DFT results

Q: What does r2SCAN+rVV10//rev-vdW-DF2 give for (CH3)3CNH2 on the Ru(0001) surface at a hexafluoroacetylacetonate precoverage of 1.3 nm⁻² (1.59 nm² cell, hfac: hexafluoroacetylacetonate) (remark: the same calculation in rev-vdW-DF2 missed its lab check on clean surfaces; the clean surface's cell may differ in width)?
A: The ΔΔE_ads vs. clean surface (positive = weaker binding) is -0.65 eV.

Q: What does r2SCAN+rVV10//rev-vdW-DF2 give for Al(CH3)3 on Mo(110) at an initial Cp coverage of 2.3 nm⁻² (supercell area of 1.75 nm²) (remark: the same calculation in rev-vdW-DF2 missed its lab check on clean surfaces; an adsorbed state may be short-lived; it may split as it lands; the clean surface's cell may differ in width)?
A: The ΔΔE_ads vs. clean surface (positive = weaker binding) is 0.25 eV.